First-principles data

r²SCAN+rVV10//rev-vdW-DF2 gives Co(tmeda)Cl2 adsorbed on Si-terminated CoSi2(111) precovered with 8.1 Cl per nm² (1.49 nm² cell, tmeda: tetramethylethylenediamine) (remark: the same calculation in rev-vdW-DF2 missed its lab check on clean surfaces; the surface itself rearranges; an adsorbed state may be short-lived; the clean surface was searched harder than the layer; it binds differently on the clean surface) a ΔE_ads relative to the clean surface (positive = weaker adsorption) of 1.38 eV. RPBE//rev-vdW-DF2 predicts that Ir(MeCp)(cod) adsorbed on Ir(111) precovered with 7.4 O per nm² (1.61 nm² cell, cod: 1,5-cyclooctadiene) (remark: the same calculation in rev-vdW-DF2 missed its lab check on clean surfaces; includes a transfer of charge that depends on the cell, and is probably overstated; it binds differently on the clean surface) has a ΔE_ads relative to the clean surface (positive = weaker adsorption) of -0.25 eV. RPBE//rev-vdW-DF2 predicts that adsorbed IrCl(CO)3 on IrAl(110) (mixed Al/Ir termination, Cl precoverage 5.9 nm⁻²) (1.02 nm² cell) (remark: the same calculation in rev-vdW-DF2 missed its lab check on clean surfaces; the layer rearranges into a higher form than its reference, and a lower one may exist; an adsorbed state may be short-lived; it may split as it lands) has a ΔE_ads relative to the clean surface (positive = weaker adsorption) of 1.48 eV. r²SCAN+rVV10//rev-vdW-DF2 predicts that H2 adsorption on NiSi(111) terminated by both Ni and Si, bearing 1.9 preadsorbed ethylcyclopentadienyl ligands per nm² (1.54 nm² cell) (remark: the same calculation in rev-vdW-DF2 missed its lab check on clean surfaces; the clean surface's cell may differ in width) has a ΔE_ads relative to the clean surface (positive = weaker adsorption) of -0.02 eV. RPBE//rev-vdW-DF2 gives atomic N adsorbed on Mo(110) precovered with 1.7 C6H6 per nm² (1.75 nm² cell) (remark: the same calculation in rev-vdW-DF2 missed its lab check on clean surfaces; the clean surface's cell may differ in width) a ΔE_ads relative to the clean surface (positive = weaker adsorption) of 0.05 eV. optB88-vdW//rev-vdW-DF2 gives CH3 adsorbed on Ru(0001) precovered with 0.6 cymene per nm² (1.59 nm² cell, cymene: p-cymene) (remark: the same calculation in rev-vdW-DF2 missed its lab check on clean surfaces; the clean surface's cell may differ in width) a ΔE_ads relative to the clean surface (positive = weaker adsorption) of 0.09 eV. rev-vdW-DF2 predicts that MoO2Cl2 on Si-terminated Mo3Si(110) with 17.7 preadsorbed Si atoms per nm² (1.35 nm² cell) (remark: this method missed its lab check on clean surfaces; the surface itself rearranges; the layer rearranges into a higher form than its reference, and a lower one may exist; an adsorbed state may be short-lived; it may split as it lands; the search may have missed a lower arrangement of the layer) has a ΔE_ads relative to the clean surface (positive = weaker adsorption) of 0.52 eV. rev-vdW-DF2 predicts that IrF6 adsorbed on Si-terminated IrSi(011) (axes b < a < c) precovered with 7.6 I per nm² (1.57 nm² cell) (remark: this method missed its lab check on clean surfaces; the layer rearranges into a higher form than its reference, and a lower one may exist; it may split as it lands) has a ΔE_ads relative to the clean surface (positive = weaker adsorption) of 1.93 eV. RPBE//rev-vdW-DF2 predicts that HCOO adsorbed on (111)-oriented rhodium after prior adsorption of 1.3 C₅H₅ groups per nm² (1.57 nm² cell) (remark: the same calculation in rev-vdW-DF2 missed its lab check on clean surfaces; the clean surface's cell may differ in width) has a ΔE_ads relative to the clean surface (positive = weaker adsorption) of -0.02 eV. optB88-vdW//rev-vdW-DF2 gives AlH(CH3)2 on Al/Ni-terminated NiAl(110) + 2.4 dmap/nm² precoverage (1.64 nm² cell, dmap: 1-dimethylamino-2-propoxide) (remark: the same calculation in rev-vdW-DF2 missed its lab check on clean surfaces; the layer rearranges into a higher form than its reference, and a lower one may exist; an adsorbed state may be short-lived; the layer has a lower arrangement that the search missed; the clean surface's cell may differ in width; it binds differently on the clean surface) a ΔE_ads relative to the clean surface (positive = weaker adsorption) of -0.04 eV. r²SCAN+rVV10//rev-vdW-DF2 predicts that RhCl(CO)2 adsorbed on the mixed aluminum/rhodium-terminated (110) face of RhAl already covered with 5.9 CH3 species per square nanometer (1.01 nm² cell) (remark: the same calculation in rev-vdW-DF2 missed its lab check on clean surfaces; it may split as it lands; an adsorbed state may be short-lived) has a ΔE_ads relative to the clean surface (positive = weaker adsorption) of 0.91 eV. RPBE//rev-vdW-DF2 predicts that SiH4 adsorbed on the CH3-precovered, Si-terminated C54-TiSi2(111) surface (10.3 CH3/nm²) (1.36 nm² cell) (remark: the same calculation in rev-vdW-DF2 missed its lab check on clean surfaces; the surface itself rearranges; a pose with a barely broken bond is lower; an adsorbed state may be short-lived; the layer has a lower arrangement that the search missed; may include a further rebuilding of the surface) has a ΔE_ads relative to the clean surface (positive = weaker adsorption) of 0.01 eV. rev-vdW-DF2 gives SiHCl3 adsorbed on Si-terminated MnP-type RhSi(011) (axes b < a < c) precovered with 12.6 Si per nm² (1.58 nm² cell) (remark: this method missed its lab check on clean surfaces; the search may have missed a lower arrangement of the layer; it binds differently on the clean surface) a ΔE_ads relative to the clean surface (positive = weaker adsorption) of 0.05 eV. RPBE//rev-vdW-DF2 predicts that SiH3N(CH3)2 adsorbed on Si-terminated PtSi(011) (axes b < a < c) precovered with 3.8 CH2CHCH2 per nm² (1.58 nm² cell) (remark: the same calculation in rev-vdW-DF2 missed its lab check on clean surfaces; it binds differently on the clean surface) has a ΔE_ads relative to the clean surface (positive = weaker adsorption) of 0.57 eV. optB88-vdW//rev-vdW-DF2 predicts that atomic H adsorbed on Al-terminated θ-CuAl2(001) precovered with 2.2 dmap per nm² (1.83 nm² cell, dmap: 1-dimethylamino-2-propoxide) (remark: the same calculation in rev-vdW-DF2 missed its lab check on clean surfaces; the surface itself rearranges; the clean surface's cell may differ in width) has a ΔE_ads relative to the clean surface (positive = weaker adsorption) of -0.23 eV.